According to DFT-PBEsol, Y2LuAlO6 (space group No. 148) has a static dielectric constant of 18.3.